Computed values

r2SCAN predicts that CeCu2Si2 (I4/mmm) (at 8 GPa) has a density of states within about 0.2 eV of the Fermi level of 0.814 states/eV per atom.
HSE06 predicts that Pt<sub>2</sub>Si<sub>3</sub> (P6<sub>3</sub>/mmc) (under 4 GPa) has a density of states within about 0.2 eV of the Fermi level of 0.201 states/eV per atom.
r2SCAN predicts that Si<sub>4</sub>CSn<sub>3</sub> (Pmm2) has a density of states within about 0.2 eV of the Fermi level of 0.121 states/eV per atom.
LAK predicts that Ir2Ge3 (C2/c) has a density of states within about 0.2 eV of the Fermi level of 0.158 states/eV per atom.
PBEsol predicts that MnFe<sub>4</sub>Co<sub>4</sub>Ni (P4mm) (remark: doubtful) has a density of states within about 0.2 eV of the Fermi level of 1.343 states/eV per atom and a spin polarisation near the Fermi level of -0.78 %.
AM05 predicts that MgTi<sub>3</sub>Ir<sub>4</sub> (R-3m) has a density of states within about 0.2 eV of the Fermi level of 1.188 states/eV per atom.
PBEsol gives PdPt<sub>2</sub>SbTe (P2<sub>1</sub>/m) (lattice parameters set to PdPt<sub>2</sub>AsTe values) (remark: doubtful: the cells may differ in a second way, such as a distortion that only some of them made, so their differences needn't come from the stated change) a density of states within about 0.2 eV of the Fermi level of 0.361 states/eV per atom.
PBEsol predicts that Cs<sub>2</sub>MoCl<sub>4</sub>IBr (I4mm) has a density of states within about 0.2 eV of the Fermi level of 0.682 states/eV per atom, a spin polarisation near the Fermi level of 100 % and a largest spin moment on one atom of 1.624 μB.
HISS+SOC predicts that Ag<sub>2</sub>NiAu (P4/mmm) (under 1.5 GPa) (remark: doubtful: the average over energy may be far from the value at the Fermi level itself, and can even change the other way) has a density of states within about 0.2 eV of the Fermi level of 0.297 states/eV per atom.
LAK gives V<sub>3</sub>B<sub>4</sub> (Immm) a density of states within about 0.2 eV of the Fermi level of 0.377 states/eV per atom.
PBEsol predicts that Sc<sub>4</sub>CoCu<sub>2</sub>Ga (R-3m) ((10-10) in-plane biaxial strain of -1.2%) has a density of states within about 0.2 eV of the Fermi level of 0.620 states/eV per atom, an energy relative to the unstrained cell of 2.614 meV/atom and a mean in-plane stress, positive in tension of -2.135 GPa.
HSE06 gives Mg<sub>2</sub>La<sub>2</sub>Sb<sub>2</sub>P (I4/mmm) a density of states within about 0.2 eV of the Fermi level of 0.295 states/eV per atom, a shear modulus (Hill average) of 37.64 GPa, a Young's modulus (Hill average) of 92.70 GPa, an elastic constant C11 of 123.1 GPa, an elastic constant C12 of 35.93 GPa and an elastic constant C13 of 20.95 GPa.